Simulation summary

solid Ga2(C11H19N2)(OMe)(Me)4 (C11H19N2 has SMILES CC(C)(C)c1cc(C(C)(C)C)[n-]n1), molecular solid, P21/c, 4 f.u. per primitive cell by PBE0-D4//rev-vdW-DF2 (remark: the same calculation in rev-vdW-DF2 missed its lab check on differences between like compounds) → magnitude of the static lattice energy (vibrations neglected) 115.1 kJ mol⁻¹, Δ_subH at 298 K (approximated by static Δ_subE − 2RT) 110.1 kJ mol⁻¹, D4 dispersion correction to the static sublimation energy 137.3 kJ mol⁻¹
solid As4O6 (SMILES O1[As]2O[As]3O[As]1O[As](O2)O3), molecular crystal, space group Fd-3m, 2 formula units per primitive cell by rev-vdW-DF2 (remark: this method missed its lab check on differences between like compounds; this functional's sublimation energies depend on the pseudopotentials) → magnitude of the static lattice energy (vibrations neglected) 126.3 kJ mol⁻¹, Δ_subH at 298 K 121.8 kJ mol⁻¹, E_coh (relative to isolated molecules at the in-crystal geometry) 133.3 kJ mol⁻¹, monomer relaxation energy E(optimized) − E(crystal geometry) -7.0 kJ mol⁻¹
the sublimation Zn2(C10H12NO)2(Et)2(s) → Zn2(C10H12NO)2(Et)2(g) (C10H12NO has SMILES CC(C)N=c1cccccc1[O-]), molecular crystal, space group P-1, 1 formula unit per primitive cell by PBE0-D4//rev-vdW-DF2 (remark: the same calculation in rev-vdW-DF2 missed its lab check on differences between like compounds) → magnitude of the static lattice energy (vibrations neglected) 163.5 kJ mol⁻¹, Δ_subH at 298 K (approximated by static Δ_subE − 2RT) 158.5 kJ mol⁻¹, D4 dispersion correction to the static sublimation energy 179.0 kJ mol⁻¹
solid Al(iPr-guan)2(NMe2), molecular crystal, space group C2/c, 2 formula units per primitive cell by PBE0-D4//rev-vdW-DF2 (remark: the same calculation in rev-vdW-DF2 missed its lab check on differences between like compounds) → magnitude of the static lattice energy (vibrations neglected) 109.9 kJ mol⁻¹, Δ_subH at 298 K (approximated by static Δ_subE − 2RT) 105.0 kJ mol⁻¹, D4 dispersion correction to the static sublimation energy 127.3 kJ mol⁻¹
solid Ir(C16H27)(C2H4)2 (C16H27 has SMILES Cc1c(C(C)C)c(C(C)C)[c-](C)c1C(C)C), molecular solid, P21/c, 4 f.u. per primitive cell, assumed isostructural with the rhodium analogue by rev-vdW-DF2 (remark: this method missed its lab check on differences between like compounds; this functional's sublimation energies depend on the pseudopotentials) → magnitude of the static lattice energy (vibrations neglected) 116.4 kJ mol⁻¹, Δ_subH at 298 K (approximated by static Δ_subE − 2RT) 111.5 kJ mol⁻¹, E_coh (relative to isolated molecules at the in-crystal geometry) 122.4 kJ mol⁻¹, monomer relaxation energy E(optimized) − E(crystal geometry) -6.0 kJ mol⁻¹
solid Sn4(C5H2F6O4)2 (C5H2F6O4 has SMILES [O-]C([O-])(CC([O-])([O-])C(F)(F)F)C(F)(F)F), molecular solid, I41/a, 2 f.u. per primitive cell by PBE0-D4//rev-vdW-DF2 (remark: the same calculation in rev-vdW-DF2 missed its lab check on differences between like compounds) → magnitude of the static lattice energy (vibrations neglected) 138.5 kJ mol⁻¹, Δ_subH at 298 K (approximated by static Δ_subE − 2RT) 133.6 kJ mol⁻¹, D4 dispersion correction to the static sublimation energy 145.6 kJ mol⁻¹
sublimation Cu2(C15H28N3)2(s) → Cu2(C15H28N3)2(g) (C15H28N3 has SMILES CN(C)C(=NC1CCCCC1)[N-]C1CCCCC1), molecular solid, P-1, 2 f.u. per primitive cell by rev-vdW-DF2 (remark: this method missed its lab check on differences between like compounds; this functional's sublimation energies depend on the pseudopotentials) → magnitude of the static lattice energy (vibrations neglected) 193.6 kJ mol⁻¹, Δ_subH at 298 K (approximated by static Δ_subE − 2RT) 188.7 kJ mol⁻¹, E_coh (relative to isolated molecules at the in-crystal geometry) 203.5 kJ mol⁻¹, monomer relaxation energy E(optimized) − E(crystal geometry) -9.9 kJ mol⁻¹
sublimation 1/2 Y2(C2H12B2N)6(s) → YB6C6H36N3(g) (C2H12B2N has SMILES [BH3-][N+]([BH3-])(C)C), molecular crystal, space group Pna21, 4 formula units per primitive cell by r²SCAN+rVV10//rev-vdW-DF2 (remark: the same calculation in rev-vdW-DF2 missed its lab check on differences between like compounds) → magnitude of the static lattice energy (vibrations neglected) 201.3 kJ mol⁻¹, Δ_subH at 298 K (approximated by static Δ_subE − 2RT) 196.3 kJ mol⁻¹
solid Cu(C4H2Cl6N3)2 (C4H2Cl6N3 has SMILES N=C(N=C([NH-])C(Cl)(Cl)Cl)C(Cl)(Cl)Cl), molecular crystal, space group P-1, 1 formula unit per primitive cell by r²SCAN-D4//rev-vdW-DF2 (remark: the same calculation in rev-vdW-DF2 missed its lab check on differences between like compounds) → magnitude of the static lattice energy (vibrations neglected) 158.0 kJ mol⁻¹, Δ_subH at 298 K 153.8 kJ mol⁻¹, D4 dispersion correction to the static sublimation energy 104.8 kJ mol⁻¹
crystalline Ga(C6H15N)Cl3 (C6H15N SMILES: CCN(CC)CC), molecular crystal, space group Pna21, 4 formula units per primitive cell, hypothetical packing copied from the Al analogue, an ordered model of a disordered crystal by r²SCAN-D4//rev-vdW-DF2 (remark: the same calculation in rev-vdW-DF2 missed its lab check on differences between like compounds) → magnitude of the static lattice energy (vibrations neglected) 103.6 kJ mol⁻¹, Δ_subH at 298 K (approximated by static Δ_subE − 2RT) 98.7 kJ mol⁻¹, D4 dispersion correction to the static sublimation energy 51.4 kJ mol⁻¹
solid Ga(C5H6ClO2)3 (C5H6ClO2 has SMILES CC(=O)C(Cl)=C(C)[O-]), molecular solid, C2/c, 2 f.u. per primitive cell, assumed isostructural with the aluminum analogue by r²SCAN+rVV10//rev-vdW-DF2 (remark: the same calculation in rev-vdW-DF2 missed its lab check on differences between like compounds) → magnitude of the static lattice energy (vibrations neglected) 157.6 kJ mol⁻¹, Δ_subH at 298 K (approximated by static Δ_subE − 2RT) 152.6 kJ mol⁻¹
solid W(C5Me5)(CF3)(CO)3 (CF3 has SMILES F[C-](F)F), molecular crystal, space group Pna21, 4 formula units per primitive cell by rev-vdW-DF2 (remark: this method missed its lab check on differences between like compounds; this functional's sublimation energies depend on the pseudopotentials) → magnitude of the static lattice energy (vibrations neglected) 115.4 kJ mol⁻¹, Δ_subH at 298 K (approximated by static Δ_subE − 2RT) 110.5 kJ mol⁻¹, E_coh (relative to isolated molecules at the in-crystal geometry) 119.2 kJ mol⁻¹, monomer relaxation energy E(optimized) − E(crystal geometry) -3.7 kJ mol⁻¹
solid Cu(S2CNMe2)2, molecular crystal, space group C2/c, 4 formula units per primitive cell by rev-vdW-DF2 (remark: this method missed its lab check on differences between like compounds; this functional's sublimation energies depend on the pseudopotentials) → magnitude of the static lattice energy (vibrations neglected) 155.5 kJ mol⁻¹, Δ_subH at 298 K 150.5 kJ mol⁻¹, E_coh (relative to isolated molecules at the in-crystal geometry) 170.6 kJ mol⁻¹, monomer relaxation energy E(optimized) − E(crystal geometry) -15.2 kJ mol⁻¹
solid Mg(tmeda)(hfac)2, molecular solid, C2/c, 2 f.u. per primitive cell by r²SCAN-D4//rev-vdW-DF2 (remark: the same calculation in rev-vdW-DF2 missed its lab check on differences between like compounds) → magnitude of the static lattice energy (vibrations neglected) 115.0 kJ mol⁻¹, Δ_subH at 298 K (approximated by static Δ_subE − 2RT) 110.1 kJ mol⁻¹, D4 dispersion correction to the static sublimation energy 69.6 kJ mol⁻¹
sublimation Ga2(OtBu)6(s) → Ga2(OtBu)6(g), molecular crystal, space group P-1, 1 formula unit per primitive cell, hypothetical packing copied from the In analogue, an ordered model of a disordered crystal by PBE0-D4//rev-vdW-DF2 (remark: the same calculation in rev-vdW-DF2 missed its lab check on differences between like compounds) → magnitude of the static lattice energy (vibrations neglected) 119.5 kJ mol⁻¹, Δ_subH at 298 K 116.1 kJ mol⁻¹, D4 dispersion correction to the static sublimation energy 145.4 kJ mol⁻¹
solid Zr(C15H28N3)(hmds)(NMe2)2 (C15H28N3 has SMILES CN(C)C(=NC1CCCCC1)[N-]C1CCCCC1), molecular solid, P-1, 2 f.u. per primitive cell by r²SCAN-D4//rev-vdW-DF2 (remark: the same calculation in rev-vdW-DF2 missed its lab check on differences between like compounds) → magnitude of the static lattice energy (vibrations neglected) 139.9 kJ mol⁻¹, Δ_subH at 298 K (approximated by static Δ_subE − 2RT) 135.0 kJ mol⁻¹, D4 dispersion correction to the static sublimation energy 104.0 kJ mol⁻¹
solid C8H12Si (SMILES C=C[Si](C=C)(C=C)C=C), 8-formula-unit primitive cell of the Pbca molecular solid by r²SCAN+rVV10//rev-vdW-DF2 (remark: the same calculation in rev-vdW-DF2 missed its lab check on differences between like compounds) → magnitude of the static lattice energy (vibrations neglected) 70.2 kJ mol⁻¹, Δ_subH at 298 K 65.6 kJ mol⁻¹
solid Sc(C5Me5)2(allyl), molecular crystal, space group I-4, 4 formula units per primitive cell, hypothetical packing copied from the Lu analogue by r²SCAN+rVV10//rev-vdW-DF2 (remark: the same calculation in rev-vdW-DF2 missed its lab check on differences between like compounds) → magnitude of the static lattice energy (vibrations neglected) 133.9 kJ mol⁻¹, Δ_subH at 298 K (approximated by static Δ_subE − 2RT) 128.9 kJ mol⁻¹
solid Mo(C9H14Si)(CO)3 (C9H14Si has SMILES C[Si](C)(C)c1ccccc1), molecular solid, P-1, 2 f.u. per primitive cell by PBE0-D4//rev-vdW-DF2 (remark: the same calculation in rev-vdW-DF2 missed its lab check on differences between like compounds) → magnitude of the static lattice energy (vibrations neglected) 110.5 kJ mol⁻¹, Δ_subH at 298 K (approximated by static Δ_subE − 2RT) 105.5 kJ mol⁻¹, D4 dispersion correction to the static sublimation energy 103.2 kJ mol⁻¹
solid Rh(C6H10)(C5H5) (C6H10 has SMILES C=CCCC=C), molecular crystal, space group Pc, 2 formula units per primitive cell, hypothetical packing copied from the Co analogue, an ordered model of a disordered crystal by r²SCAN+rVV10//rev-vdW-DF2 (remark: the same calculation in rev-vdW-DF2 missed its lab check on differences between like compounds) → magnitude of the static lattice energy (vibrations neglected) 93.9 kJ mol⁻¹, Δ_subH at 298 K (approximated by static Δ_subE − 2RT) 89.0 kJ mol⁻¹
formation of gas-phase VF5 from crystalline VF5, chain structure, space group Pnma, 8 formula units per primitive cell by rev-vdW-DF2 (remark: this method missed its lab check on differences between like compounds; this functional's sublimation energies depend on the pseudopotentials) → magnitude of the static lattice energy (vibrations neglected) 40.5 kJ mol⁻¹, Δ_subH at 298 K (approximated by static Δ_subE − 2RT) 35.5 kJ mol⁻¹
the sublimation Cu2(C14H25N2O)2(s) → Cu2(C14H25N2O)2(g) (C14H25N2O has SMILES COC(=NC1CCCCC1)[N-]C1CCCCC1), molecular crystal, space group P21/c, 2 formula units per primitive cell by r²SCAN-D4//rev-vdW-DF2 (remark: the same calculation in rev-vdW-DF2 missed its lab check on differences between like compounds) → magnitude of the static lattice energy (vibrations neglected) 191.3 kJ mol⁻¹, Δ_subH at 298 K 188.2 kJ mol⁻¹, D4 dispersion correction to the static sublimation energy 130.4 kJ mol⁻¹
the sublimation Cu2(C9H18N2)2(OtBu)2(s) → Cu2(C9H18N2)2(OtBu)2(g) (C9H18N2 has SMILES CC(C)N1[C-]=[N+](C(C)C)CC1), molecular crystal, space group P21/c, 2 formula units per primitive cell by r²SCAN-D4//rev-vdW-DF2 (remark: the same calculation in rev-vdW-DF2 missed its lab check on differences between like compounds) → magnitude of the static lattice energy (vibrations neglected) 162.8 kJ mol⁻¹, Δ_subH at 298 K (approximated by static Δ_subE − 2RT) 157.8 kJ mol⁻¹, D4 dispersion correction to the static sublimation energy 110.9 kJ mol⁻¹
sublimation Al6(C3H7N)6H6(s) → Al6(C3H7N)6H6(g) (C3H7N has SMILES CC(C)[N-2]), molecular solid, P-1, 4 f.u. per primitive cell by r²SCAN-D4//rev-vdW-DF2 (remark: the same calculation in rev-vdW-DF2 missed its lab check on differences between like compounds) → magnitude of the static lattice energy (vibrations neglected) 129.1 kJ mol⁻¹, Δ_subH at 298 K (approximated by static Δ_subE − 2RT) 124.1 kJ mol⁻¹, D4 dispersion correction to the static sublimation energy 96.6 kJ mol⁻¹
solid Sn(C6H11)3Cl (C6H11 has SMILES [CH-]1CCCCC1), molecular solid, P21/c, 4 f.u. per primitive cell by r²SCAN-D4//rev-vdW-DF2 (remark: the same calculation in rev-vdW-DF2 missed its lab check on differences between like compounds; the crystal's structure is less sure, from a coarse mesh) → magnitude of the static lattice energy (vibrations neglected) 125.0 kJ mol⁻¹, Δ_subH at 298 K (approximated by static Δ_subE − 2RT) 120.0 kJ mol⁻¹, D4 dispersion correction to the static sublimation energy 81.8 kJ mol⁻¹
solid Ti(C8H9)(C7H7) (C8H9 has SMILES C=CCc1ccc[cH-]1, C7H7 has SMILES C1=CC=C[CH-]C=C1), P21/c molecular crystal, 4 f.u. per primitive unit cell, hypothetical packing using the Zr analogue as template, disorder reduced to one ordered configuration by r²SCAN-D4//rev-vdW-DF2 (remark: the same calculation in rev-vdW-DF2 missed its lab check on differences between like compounds) → magnitude of the static lattice energy (vibrations neglected) 99.9 kJ mol⁻¹, Δ_subH at 298 K (approximated by static Δ_subE − 2RT) 94.9 kJ mol⁻¹, D4 dispersion correction to the static sublimation energy 61.5 kJ mol⁻¹
solid Ga2(C4H10N2O2)(Me)4 (C4H10N2O2 has SMILES CN([O-])CCN(C)[O-]), molecular crystal, space group Pbcn, 4 formula units per primitive cell by PBE0-D4//rev-vdW-DF2 (remark: the same calculation in rev-vdW-DF2 missed its lab check on differences between like compounds) → magnitude of the static lattice energy (vibrations neglected) 104.4 kJ mol⁻¹, Δ_subH at 298 K (approximated by static Δ_subE − 2RT) 99.4 kJ mol⁻¹, D4 dispersion correction to the static sublimation energy 96.6 kJ mol⁻¹
the sublimation 1/2 Zn2(S2CNEt2)2(Et)2(s) → ZnC7H15NS2(g), molecular crystal, space group P21/c, 2 formula units per primitive cell by r²SCAN-D4//rev-vdW-DF2 (remark: the same calculation in rev-vdW-DF2 missed its lab check on differences between like compounds) → magnitude of the static lattice energy (vibrations neglected) 119.5 kJ mol⁻¹, Δ_subH at 298 K 116.0 kJ mol⁻¹
sublimation Al2(C7H10F6NO2)2(Me)4(s) → Al2(C7H10F6NO2)2(Me)4(g) (C7H10F6NO2 has SMILES COCCNCC([O-])(C(F)(F)F)C(F)(F)F), molecular solid, P21/c, 2 f.u. per primitive cell, assumed isostructural with the indium analogue by rev-vdW-DF2 (remark: this method missed its lab check on differences between like compounds; this functional's sublimation energies depend on the pseudopotentials) → magnitude of the static lattice energy (vibrations neglected) 157.7 kJ mol⁻¹, Δ_subH at 298 K 153.0 kJ mol⁻¹, E_coh (relative to isolated molecules at the in-crystal geometry) 172.7 kJ mol⁻¹, monomer relaxation energy E(optimized) − E(crystal geometry) -15.0 kJ mol⁻¹
sublimation 1/2 Ga2(tBu)4(C2H6NO)2(s) → GaC10H24NO(g) (C2H6NO has SMILES CN(C)[O-]), molecular solid, P-1, 2 f.u. per primitive cell by r²SCAN+rVV10//rev-vdW-DF2 (remark: the same calculation in rev-vdW-DF2 missed its lab check on differences between like compounds) → magnitude of the static lattice energy (vibrations neglected) 151.3 kJ mol⁻¹, Δ_subH at 298 K (approximated by static Δ_subE − 2RT) 146.3 kJ mol⁻¹
reaction (1/2) Mo2O2Cl8(cr) → MoCl4O(g), molecular crystal, space group P-1, Z = 1 in the primitive cell by r²SCAN+rVV10//rev-vdW-DF2 (remark: the same calculation in rev-vdW-DF2 missed its lab check on differences between like compounds) → magnitude of the static lattice energy (vibrations neglected) 79.0 kJ mol⁻¹, Δ_subH at 298 K 74.1 kJ mol⁻¹
formation of gas-phase VOF3 from crystalline VOF3, sheet structure in P21/c, primitive cell of 4 formula units by r²SCAN+rVV10//rev-vdW-DF2 (remark: the same calculation in rev-vdW-DF2 missed its lab check on differences between like compounds; the volume may be wrong, to judge by measurements) → magnitude of the static lattice energy (vibrations neglected) 74.9 kJ mol⁻¹, Δ_subH at 298 K 70.5 kJ mol⁻¹